Simulation summary

Compound & System & Method & Remark & Intrinsic-atomic-orbital (IAO) charge of Sn (ground state) [e] \\
\hline
SnO(001) capped with amorphous Al₂O₃ & Sn atom (bonded to 4 O at 2.07 to 2.15 Å and 1 Al at 2.66 Å; 2.0 Å into the SnO from the interface) in a stack & HSE06 on HSE06+D3(BJ) geometries & one small model of the interface & 1.15 \\